First-principles data

| crystal | symmetry | case | theory | remark | result |
|---|---|---|---|---|---|
| MgSnPAs | I2$_{1}$2$_{1}$2$_{1}$ | - | PET-OMat-S (machine-learned potential) | - | bulk modulus B$_{0}$ 49 GPa |
| Mg$_{3}$Cu$_{3}$P$_{4}$ | P-43m | - | MACE-MPA-0 (machine-learned potential) | - | formation enthalpy -0.2 eV/atom |
| Zr6GaP2 | P-62m | +1.5% biaxial strain in the (0001) plane | LDA+SOC | - | electronic density of states near the Fermi level (within about 0.2 eV) 0.386 states/eV per atom; ΔE vs. the undeformed cell 6.644 meV/atom; avg. in-plane stress (+ = tension) 3.822 GPa |
| Cu2Au3Ge | Cmmm | on the lattice of Cu2Au3Sn | DFT (r2SCAN) | - | electronic density of states near the Fermi level (within about 0.2 eV) 0.309 states/eV per atom |
| Sr$_{4}$Cd$_{5}$La | P4/mmm | - | DFT-PBEsol | - | formation enthalpy -0.3 eV/atom |
| V$_{3}$Ta$_{2}$Al | P4/mmm | - | r2SCAN+rVV10 | - | electronic density of states near the Fermi level (within about 0.2 eV) 0.960 states/eV per atom |
| Zn$_{4}$S$_{2}$SeTe | I-42m | - | DFT (r2SCAN) | - | cell volume per atom 22 A^3/atom |
| As$_{2}$SSe$_{2}$ | C2/m | 0.5 GPa | rev-vdW-DF2 | - | directionally averaged hole effective mass (harmonic mean) 0.408 m0; median ħω of optical transitions 2.379 eV |
| Hg$_{2}$Cd$_{2}$S$_{3}$Te | Cm | - | Stillinger-Weber (force field) | - | lowest ω$_{opt}$(Γ) (< 0 if imaginary) 60.17 cm^-1 |
| MgCd2ZnSe4 | P-42m | - | GAM | - | Debye temperature derived from elastic moduli 215.6 K |
| Sr$_{2}$HgPBi | P2$_{1}$/m | - | MACE-MPA-0 (machine-learned potential) | - | cell volume per atom 34 A^3/atom |
| AgIn$_{4}$AlSe$_{8}$ | P-42m | - | DFT (r2SCAN) | - | bulk modulus B$_{0}$ 30 GPa |
| Pt$_{7}$Al | Fm-3m | lattice fixed to that of Hg$_{7}$Al | DFT (r2SCAN) | - | mean nearest-neighbour (NN) spacing 3.274 angstrom; mean bond length between the Pt site and its 12 nearest neighbours 3.274 angstrom |
| YScTe$_{4}$ | C2/m | - | DFT-PBEsol | - | electronic density of states near the Fermi level (within about 0.4 eV) 0.371 states/eV per atom; energy per atom referenced to the C2/c atomic arrangement -2.336 meV/atom |
| Ca$_{2}$TeF$_{2}$ | P-3m1 | (11-20) biaxial strain, ε = -1% | vdW-DF2 | - | ΔE vs. the undeformed cell 1.452 meV/atom; avg. in-plane stress (+ = tension) -0.931 GPa |
| K$_{3}$Tl$_{2}$Br$_{5}$ | I4/mmm | - | MS0 | doubtful: it includes the strain energy of another functional's geometry | formation enthalpy -1.5 eV/atom |
| Cu$_{3}$In$_{2}$Sb | Amm2 | - | vdW-DF-C09 | - | cell volume per atom 18 A^3/atom |
| FeRh$_{4}$AgGa$_{2}$ | P4/mmm | - | MACE-MPA-0 (machine-learned potential) | - | formation enthalpy -0.3 eV/atom |
| SbN$_{9}$ | R-3 | 0.5 GPa | HSE06+D3 | - | ΔV/V -3.535 % |
| lead diiodide | - | freestanding sheet, under an in-plane biaxial strain of +0.5% | PET-OMat-S (machine-learned potential) | - | ΔE vs. the undeformed cell 0.173 meV/atom; average in-plane stress σ$_{2D}$ (+ tensile, − compressive) 0.088 N/m |
| VNi | P4/mmm | uniaxial [001] strain of +0.5% | DFT (LDA) | - | electronic density of states near the Fermi level (within about 0.2 eV) 0.926 states/eV per atom; average electron speed at the Fermi level 3.655 10⁵ m/s |
| BaNiSe2O8 | R-3 | - | PBEsol+SOC | - | maximum local spin moment 1.576 μB; maximum absolute m$_{orb}$ over all atomic sites 0.150 μB |
| KNaZnCdSbAs | P3m1 | - | r2SCAN+D3(BJ) | - | directionally averaged hole effective mass (harmonic mean) 0.105 m0 |
| CuGa2Te4 | I-42m | started as I-42m | r2SCAN+SOC | - | electronic density of states near the Fermi level (within about 0.2 eV) 0.461 states/eV per atom; relative total energy (Fmm2 phase taken as zero) -0.94 meV/atom |